the reaction CH2CH(CH2)O* + O* → CH2CH(CH)O* + OH* on Mo(111) by RPBE//rev-vdW-DF2 (remark: not checked against measurements) -> Δ$_{r}$E for separately adsorbed species 0.49 eV
non-crystalline In-Zn oxide of metal composition In:Zn = 1:5, O atom (neighbours Zn at 1.97 Å (which has 3 O), Zn at 1.97 Å (4 O), Zn at 1.98 Å (4 O), In at 2.13 Å (5 O); 3.66 Å from the defect) at an O vacancy holding one H (charge +1; as H on metal; the missing O was bonded to 1 In and 3 Zn; nearest metals Zn at 1.9 Å, Zn at 2.0 Å, In at 2.4 Å, Zn at 2.8 Å and Zn at 3.1 Å) by HSE06 ΔSCF on r2SCAN geometries (remark: not checked against measurements; a learned potential made the glass; without the cell's charged background, about 0.2 eV higher per unit of positive charge) -> E$_{B}$(O 1s) − ⟨E$_{B}$(O 1s, defect-free film)⟩ 0.68 eV
O-site N in amorphous In-Ga mixed oxide ([In]:[Ga] = 3:1), at an O site with original bond lengths of 1.81 and 1.99 Å (Ga–O) and 2.10 Å (In–O) by HSE06 (relaxed in HSE06) (remark: a learned potential made the glass; not checked against measurements, and a related check on crystals missed; one site in one model) -> (+/0) donor level below the conduction band 0.00 eV, (+/0) donor level above the valence band 2.39 eV
m-HfO$_{2}$, Al replacing Hf complexed with a vacancy on the O sublattice (AlHf–VO), charge +2, spin 1/2, on the O site with 3 Hf at a mean 2.08 Å, about C1 symmetry, nucleus: O with 1 Al at 1.85 Å and 2 Hf at 2.08 to 2.18 Å, 2.39 Å from the atom with the most spin by HSE06 -> oxygen-17 hyperfine interaction tensor eigenvalue closest to zero -12.9 MHz, oxygen-17 hyperfine interaction tensor eigenvalue with the middle absolute value -13.3 MHz, principal component of A(¹⁷O) with the largest absolute value -71.2 MHz, core correction A$_{1c}$ to the ¹⁷O Fermi-contact hyperfine coupling 16.0 MHz
step in which adsorbed IrH(PF$_{3}$)$_{4}$ and adsorbed H react to give adsorbed Ir(PF$_{3}$)$_{4}$ and adsorbed H$_{2}$ on Ir(111) by RPBE//rev-vdW-DF2 (remark: this method puts whole depositions too far uphill) -> Δ$_{r}$E for separately adsorbed species 1.41 eV
amorphous SiO$_{2}$ with 4.1 OH/nm², band of the Hf-N stretch of N bonded to two C and Hf (mixed with the skeletal bend at N bonded to two C and Hf; one mode per cell) at the reacting site after the step O-H* + O-Hf(C5H5)(NMe2)2* → (O)2Hf(C5H5)(NMe2)* + HNMe2 (earlier: HfCp(NMe2)3 binds at O-H and loses NMe2 as HNMe2), 1.5 nm² per periodic cell by PBEsol (remark: not checked against measurements; one small patch, and a learned potential made the glass; the product may have lower forms; less sure, as it couples to atoms that were held; rough, from few k-points) -> in-plane infrared intensity I$_{x}$ + I$_{y}$ per cell 120 km/mol
m-ZrO$_{2}$, Ge replacing Zr complexed with the O self-interstitial (Ge$_\text{Zr}$–O$_\text{i}$), ground-state structure at each charge state q by HSE06 (remark: not checked against measurements) -> ε(0/-2) − E$_{VBM}$ at ΔV/V = -1.5% (hydrostatic) 2.444 eV, ε(0/-2) − E$_{VBM}$ at ΔV/V = +1.5% (hydrostatic) 2.595 eV, ε(0/-2) − E$_{VBM}$ at -2% biaxial (001) strain 2.482 eV, ε(0/-2) − E$_{VBM}$ at +2% biaxial (001) strain 2.650 eV, CTL (0/-2) referenced to the valence band edge at -1% strain, uniaxial loading along [100] 2.506 eV, CTL (0/-2) referenced to the valence band edge at +1% strain, uniaxial loading along [100] 2.526 eV
Al(C2H5)2I adsorbed on Al-terminated θ-CuAl2(001) by detailed balance with unit sticking on RPBE//rev-vdW-DF2 (remark: the same calculation in rev-vdW-DF2 missed its lab check on binding energies) -> log10 of the thermal desorption rate constant k$_{des}$ in s⁻¹ at 200 °C 12.3, log10 of the thermal desorption rate constant k$_{des}$ in s⁻¹ at 300 °C 13.2, log10 of the thermal desorption rate constant k$_{des}$ in s⁻¹ at 400 °C 13.8
the gas-phase dissociative electron attachment e⁻ + Ga(SiH3)2 → Ga(SiH3) + SiH3⁻ by B2GP-PLYP-D3(BJ)//ωB97X-D3(BJ) (remark: not checked against measurements) -> thermochemical threshold E$_{th}$(0 K) 0.24 eV
Ti$_{3}$AlC(001)/amorphous HfO$_{2}$/Ti$_{3}$AlC(001), O atom (bonded to 1 Al at 1.96 Å, 2 Hf at 2.12 to 2.16 Å and 1 Ti at 2.54 Å; 1.8 Å into the amorphous HfO2 from the electrode's outer plane) in a stack by r2SCAN (remark: one small model of the interface; the stack's own moments are left out) -> Bader atomic charge Q$_{B}$(O) in the electronic ground state -1.54 e, number of screening electrons drawn onto the core-hole atom in states within roughly 1 eV of the Fermi energy -0.02
oxygen vacancy containing a single hydrogen atom, amorphous InGaZnO$_{4}$, 270 K/ps cooling, +1 charge state, H–Zn bond lengths 1.66 Å and 1.71 Å, shortest H···O distance 2.58 Å by r2SCAN (remark: a learned potential made the glass; this method's wavenumbers just missed their lab check) -> harmonic ν$_{max}$ of H 1508 cm⁻¹, H Bader charge -0.45 e
F⁻ attack on a GeF$_{3}$-SnH$_{3}$ cluster representing GeSn with Ge–Sn bond rupture in aqueous medium, 3 additional explicit H₂O, etchant at 1 mol L⁻¹, associative reaction path by ωB97M-V/SMD//B3LYP-D4 (remark: this method missed its lab check) -> free energy ΔG at 25 °C of transition state 4 (formation of the Ge-O bond) relative to the free reactants 116.4 kJ/mol, Gibbs energy of the fourth intermediate relative to the separated reactants (with the bond broken and a new group on the center, 25 °C) 78.6 kJ/mol, G$_{rel}$ of the fifth TS (2 H transfers) at 25 °C, referenced to the free reactants 101.0 kJ/mol, free energy of the product complex with respect to the isolated reactants at 25 °C -3.0 kJ/mol
amorphous mixed oxide of indium, gallium and zinc in the atomic proportions 1:4:1, O atom (neighbours Ga at 1.89 Å (which has 3 O), In at 2.15 Å (5 O), In at 2.15 Å (5 O), Ga at 2.25 Å (5 O); 2.53 Å from the defect) at an O vacancy (charge +1; the missing O was bonded to 1 In and 2 Ga; nearest metals Ga at 1.7 Å, In at 2.2 Å, Ga at 2.7 Å, In at 3.4 Å and Ga at 3.4 Å) by HSE06 on r2SCAN geometries (remark: a learned potential made the glass; this form is never the stable one in HSE06) -> s-orbital spin population in the atom's PAW sphere 0.011 electrons, α minus β p-electron population in the atom's PAW sphere 0.059 electrons
elementary step *CH$_{2}$NH → *CH$_{2}$N + *H on the Ni/Si-terminated (010) facet of NiSi in the cell setting with b < a < c by RPBE//rev-vdW-DF2 (remark: not checked against measurements) -> Δ$_{r}$E for separately adsorbed species 0.57 eV
Co (P63/mmc), Hf on Co's site at the basal ⟨a⟩ edge dislocation, Burgers vector 1/3⟨11-20⟩, line along ⟨1-100⟩, glide plane (0001), one defect per 8.7 Å of line by RPBE -> distance between Hf and its closest neighboring atom in the bulk 2.61 Å, Löwdin charge of Hf in the bulk -0.35 e, Hirshfeld-projected atomic moment of hafnium at a bulk site, away from the dislocation 0.39 Bohr magnetons
α-Ge, Ni hopping between interstitial positions, path: the lowest for long-range travel, charge 0 by r2SCAN (remark: an unconfirmed saddle; this method missed its lab check) -> activation volume for migration (positive when the barrier increases with pressure) -2.6 Å³, rate of change of the diffusion barrier with equibiaxial tensile strain in the (001) plane, lowest value over orientations 11 meV/%, highest slope of migration energy vs. tensile biaxial strain in the (001) plane among hop orientations 23 meV/%, minimum strain derivative of the migration barrier over orientations, uniaxial stress along [110] (tensile strain positive) 1 meV/%, maximum strain derivative of the migration barrier over orientations, uniaxial stress along [110] (tensile strain positive) 22 meV/%
hydrogen-containing amorphous carbon (36 at.% H, cell formula C$_{96}$H$_{54}$), one Kr atom, passing through the 24-membered carbon ring at one cell's bottleneck, centered 1.75 Å from the nearest atom of the glass before gas insertion, closest approach Kr to H 2.17 Å by PBE0-D3(BJ) on r2SCAN+rVV10 geometries (remark: not checked against measurements; the glass is a bond-switching model) -> permeation barrier (highest point on the lowest-barrier path through the glass, relative to the free gas) 2.11 eV, diffusion activation energy E$_{D}$ (maximum along the most favourable pathway through the glass, measured from the most stable site) 2.36 eV
an isolated pair of neutral Zr and Cd atoms, lowest electronic state found, spin-unrestricted by scalar-relativistic r2SCAN -> number of unpaired electrons (n$_{α}$ − n$_{β}$) at r = 2.2 Å 4, number of unpaired electrons (n$_{α}$ − n$_{β}$) at r = 2.4 Å 4, number of unpaired electrons (n$_{α}$ − n$_{β}$) at r = 2.6 Å 4, number of unpaired electrons (n$_{α}$ − n$_{β}$) at r = 2.8 Å 4
Si-I, substitutional Sc impurity (ScSi), ground-state structure at each charge state q by HSE06 -> Ω$_{rel}$ at q = 0 12.7 Å³, biaxial strain coefficient of the formation energy, (001) plane, tensile strain positive, charge state q = 0 -98 meV/%, strain sensitivity of the defect formation energy under [110] uniaxial tensile stress, signed minimum over orientations (q = 0) -51 meV/%, highest slope of formation energy vs. tensile strain among defect orientations, uniaxial stress along [110], charge 0 -40 meV/%
bare Ru(0001), reaction RuO4 → RuO3* + O* at a full inhibitor layer of benzotriazole (bound by benzotriazole → C6H5N3*; 1.9 per nm²), 1.57 nm² cell by r2SCAN+rVV10 (remark: not checked against measurements) -> final-state energy with products adsorbed, relative to reactants at infinite separation -4.98 eV
B3 AlP, phosphorus vacancies, charge state +3, free-carrier scattering neglected by HSE06 (partly with r2SCAN force constants) + T-matrix and Boltzmann transport (remark: the same calculation in r2SCAN missed its lab check on dopants that give free carriers; the defect's scattering is probably a little low; a lower structure may have been missed; this charge state may not be the stable one) -> number density of defects degrading the 300 K lattice thermal conductivity by 10% 3.4e+18 per cm³, number density of defects degrading the 300 K lattice thermal conductivity by 50% 4.2e+19 per cm³
Ta-substituted TiO$_{2}$ (rutile phase, 4 Ta replacing Ti, 1 Ti vacancy, 12 f.u. cell), lowest arrangement found, stress-free, space group Pm, the ideal rutile cell's axes a ≤ b, single domain at 0 K and fixed strain by r2SCAN+rVV10 with PBEsol's Born charges and ε∞ (remark: this method missed its lab check; the rutile cell can't hold a distortion that may lower it; a very soft mode makes the permittivity uncertain along one axis; functionals disagree on whether it's polar; undoped rutile TiO2 comes out much too soft) -> average static dielectric constant 329, static ε$_{r}$ (E ∥ a) 317, b-axis static dielectric constant 325, static dielectric constant along c 345
GeH(NH$_{2}$)$_{2}$⁺ → NH$_{2}$⁺ + GeH(NH$_{2}$) (gas phase) by ωB97M-V//ωB97X-D3(BJ) (remark: not checked against measurements) -> dissociation energy D_0 6.65 eV
Y substituting for Hf at the 180° domain wall on (010) in ferroelectric orthorhombic (Pca2_1) Hf$_{0.5}$Zr$_{0.5}$O$_{2}$, with the tetragonal pattern kept and the polar layers in register, cations ordered in planes that alternate along c, at +1% biaxial strain across the polar axis, charge -1, defect at (0, 0, 0) of the non-polar parent's cell, one defect per 53 Å² of wall by PBEsol on r2SCAN+rVV10 geometries (remark: not checked against measurements; uncorrected for its images' field, which can attract the wall) -> trapping energy of the defect at the domain wall, positive if attractive 0.008 eV, absolute difference in defect energy between the two domains 0.000 eV
the gas-phase addition MoOCl3 + H2 → MoH(OH)Cl3 by transition-state theory with Eckart tunneling on PW6B95-D3(BJ)//ωB97X-D3(BJ) (remark: not checked against measurements; may be far slower at low pressure) -> log₁₀ of the rate coefficient in cm³ molecule⁻¹ s⁻¹ at 100 °C in the high-pressure limit -34.8, log₁₀ of the rate coefficient in cm³ molecule⁻¹ s⁻¹ at 200 °C in the high-pressure limit -30.2, log₁₀ of the rate coefficient in cm³ molecule⁻¹ s⁻¹ at 300 °C in the high-pressure limit -27.2, log₁₀ of the rate coefficient in cm³ molecule⁻¹ s⁻¹ at 400 °C in the high-pressure limit -25.0
CHC(C)OH(ads) → CHC(C)O(ads) + H(ads) on the Cu(111) surface by optB88-vdW//rev-vdW-DF2 (remark: the same calculation in rev-vdW-DF2 missed its lab check) -> activation barrier relative to the adsorbed reactant 1.71 eV
gas-phase dissociative ionization e⁻ + Sn(NEtMe)3 → Sn(NEtMe)2 + NEtMe⁺ (rearranged) + 2 e⁻ by PBE0-D3(BJ)//ωB97X-D3(BJ) (remark: not checked against measurements) -> thermochemical threshold E$_{th}$(0 K) 6.04 eV
single gas-phase pair of neutral Li and S atoms, best candidate found for the electronic ground state by scalar-relativistic r2SCAN -> HOMO level at 0.05 Å separation -2.44 eV, HOMO level at 0.07 Å separation -2.40 eV, HOMO level at 0.1 Å separation -2.39 eV, HOMO level at 0.125 Å separation -2.40 eV, HOMO level at 0.15 Å separation -2.42 eV, HOMO level at 0.2 Å separation -1.56 eV
decomposition of adsorbed SiIN(CH$_{3}$)$_{2}$ to adsorbed SiN(CH$_{3}$)$_{2}$ and adsorbed I on silicon-terminated TiSi(210) (indexed with b < c < a) by harmonic transition-state theory on RPBE//rev-vdW-DF2 -> log10(k$_{1}$/s⁻¹), forward step, T = 200 °C 11.9, log10(k$_{1}$/s⁻¹), forward step, T = 300 °C 12.1, log10(k$_{1}$/s⁻¹), forward step, T = 400 °C 12.1, log10 of the site-normalized backward rate constant in s⁻¹ at unit coverages, 300 °C 12.6
W_3/α-Al$_{2}$O$_{3}$(0001) (clean surface), lowest-energy structure found, unreacted with the surface by PBEsol (remark: the same calculation in r2SCAN+rVV10 missed its lab check; the flat form isn't level) -> binding energy per atom relative to isolated adatoms (positive = bound) 2.87 eV, E_(N−1) + E$_{1}$ − E$_{N}$ (adsorbed clusters and isolated adatom) 4.91 eV, formation energy per atom relative to the bulk metal 3.73 eV, per-atom atomization energy of the supported cluster, to free atoms and the bare surface 5.41 eV
gas-phase dissociation AlCl2(OtBu) → AlCl(OtBu) + Cl by PBE0-D3(BJ)//ωB97X-D3(BJ) (remark: not checked against measurements) -> bond dissociation energy at 0 K 4.90 eV
monolayer MoS$_{2}$ with 5.7 S per nm² replaced by F, 1.40 nm² slab cell by r2SCAN+rVV10 (remark: a rebuilt layer, which a real surface needn't reach) -> valence band maximum of the slab relative to vacuum -5.75 eV, conduction band minimum of the slab relative to vacuum -5.36 eV